Computed values

stepped Si(001)-(2×1) with rebonded SB steps, H-terminated except at the reaction site, reaction GaCl3(g) → GaCl2* + Cl* (dissociative adsorption) at the two atoms of the upper terrace's last dimer (bare Si and bare Si), lateral cell area of 4.73 nm² | HSE06-D3(BJ)//r2SCAN+rVV10 with a ωB97M-V cluster correction (remark: not checked against measurements) | binding energy before reaction (negative if bound) -1.76 eV | reaction energy relative to the separated reactants -2.91 eV
a-HfO2 and a-SiO2 between two TiN(001) electrodes (+1.7 O/nm²), Hf atom (bonded to 6 O at 2.00 to 2.25 Å; bonded to the added O; 2.9 Å into the amorphous HfO2 from the electrode's outer plane) at interstitial O (2.0 Å into the amorphous HfO2 from the electrode's outer plane) in a stack | DFT (r2SCAN) (remark: one small model of the interface; includes a wider rearrangement of the stack; atoms move off their sites) | Bader partial charge q of hafnium (ground state) 2.72 e | occupancy gain of the atom carrying the core hole (states within about ±1 eV of E_F) 0.40
gas-phase reaction Sc(acac)3 → Sc(acac)2 + acac, acac: acetylacetonate | ωB97M(2)//PBE0-D3(BJ) (remark: not checked against measurements) | molar reaction enthalpy at 298 K 496.2 kJ mol⁻¹
amorphous In-Ga-Zn-O (In:Ga:Zn = 1:1:4), In atom (neighbours O at 2.06, 2.14, 2.15, 2.16 and 2.36 Å; nearest metal Zn at 2.99 Å; 5.03 Å from the defect) at an O vacancy (charge +1; the missing O was bonded to 4 Zn; nearest metals Zn at 1.9 Å, Zn at 2.1 Å, Zn at 2.3 Å, Zn at 3.1 Å and In at 3.5 Å) | DFT (r2SCAN) (remark: a learned potential made the glass; this form is never the stable one in HSE06) | N_s↑ − N_s↓ in the atom's PAW sphere 0.002 electrons | atomic p spin population (PAW sphere) 0.001 electrons | local d spin magnetization in the PAW sphere 0.000 electrons
formation of MoOF3 and HF from MoOF4 and a free H atom via gas-phase abstraction | PBE0-D3(BJ)//ωB97X-D3(BJ) (remark: the same calculation in ωB97M-V missed its lab check on transition metals' reaction enthalpies) | ΔH of reaction at 298 K -129.1 kJ mol⁻¹
one Ni atom on free-standing monolayer 1H-MoS2 with two S vacancies, one in each face and as close as they can be, at 4% biaxial tension | rev-vdW-DF2 on r2SCAN+rVV10 geometries (remark: the same calculation in r2SCAN+rVV10 missed its lab check) | adsorption energy at the most stable site, relative to the isolated atom (positive = bound) 4.50 eV | transition-state energy for penetration relative to the free atom -3.95 eV | most favorable site energy, adatom on the perfect sheet as reference -0.92 eV | ΔE_TS for passing through the sheet (ref. adatom on pristine sheet) -0.37 eV
amorphous In-Ga-Zn-O (In:Ga:Zn = 1:3:6), Zn atom (bonded to 4 O at 1.98 to 2.08 Å), quenched sample no. 3, free of defects | DFT (r2SCAN) (remark: such values missed their lab check; a learned potential made the glass) | ⁶⁷Zn C_Q -18.1 MHz | EFG asymmetry parameter η 0.55
(2×2) phase of fcc-site O on Ir(111) at 1/4 ML coverage, C atom (bonded to 3 H and O) of intact adsorbed SiMe3(OMe), adsorbed at an areal density of 0.98/nm² | PBEsol ΔSCF on r2SCAN+rVV10 geometries (remark: not checked against measurements; a bond of the surface opens) | core-level C 1s binding-energy shift (relative to C bonded to 3 H and O in gaseous SiMe3(OMe), after adding the adsorbate-free surface's work function) -0.87 eV